Calculated properties

Q: What does r2SCAN+rVV10 give for the etch step (*Si)SiHF2 + HF(g) → *SiH + SiHF3(g) (HF breaking the last Si-Si back bond) on (111) surface of silicon with one H atop every top-layer Si atom (1.15 nm² cell)?
A: The interatomic Si-F distance in the activated complex (bond made by the reaction) is 1.91 Å, the interatomic Si-H distance in the activated complex (bond made by the reaction) is 1.79 Å, the fluorine-hydrogen distance in the transition-state geometry, for the bond that breaks is 1.21 Å, the Si–Si distance at the saddle point, bond broken by the reaction is 2.61 Å and the lower limit of the imaginary vibrational frequency at the transition state is 974 1/cm.

Q: What does LAK on r2SCAN geometries give for an O atom (bonded to 1 In and 3 Zn; 3.20 Å from the defect) at an O vacancy (charge +2; the missing O was bonded to 4 Zn; nearest metals Zn at 2.0 Å, Zn at 2.1 Å, Zn at 2.2 Å, Zn at 2.8 Å and Zn at 3.3 Å) in amorphous In-Ga-Zn oxide (In:Ga:Zn = 1:1:4) (remark: such values missed their lab check; a learned potential made the glass)?
A: The ¹⁷O quadrupolar coupling constant C_Q is 3.83 MHz.

Q: What does r2SCAN-D4//ωB97X-D3(BJ) give for the gas-phase ion-pair formation e⁻ + SiH3(nPr) → SiH3⁻ + nPr⁺ (rearranged) + e⁻ (remark: not checked against measurements)?
A: The thermochemical onset at 0 K is 9.24 eV.

Q: What does rev-vdW-DF2//r2SCAN+rVV10 give for the reaction H(g) → H(surface) on H-covered Pd(111) at a coverage of 11.4 H atoms/nm², starting from the clean surface (0.79 nm² cell) (remark: r2SCAN+rVV10 missed its lab check; r2SCAN+rVV10's magnetism here may be an artefact)?
A: The avg. reaction energy, zero to current coverage is -2.93 eV.